Task: estimate the scalar-relativistic r²SCAN result for a two-atom system of uncharged F and Os in free space (most stable electronic state found).
Answer: E_HOMO at R = 1.1 Å -3.21 eV, E_HOMO at R = 1.2 Å -3.83 eV, E_HOMO at R = 1.3 Å -4.58 eV, E_HOMO at R = 1.4 Å -5.24 eV, E_HOMO at R = 1.5 Å -5.31 eV and E_HOMO at R = 1.6 Å -5.38 eV